DFT results

Formula & Symmetry & Case & Theory & Remark & Number of unpaired electrons per defect of charge 0 & Number of unpaired electrons per defect of charge -1 & Number of unpaired electrons per defect of charge -3 \\
\hline
monoclinic Al$_{2}$Cu$_{2}$Te$_{3}$S & C2 & vacancy on the Al sublattice (V$_\text{Al}$) & r2SCAN+rVV10 with HSE06 band edges & further charges may be stable & 3 & 2 & 0.00 \\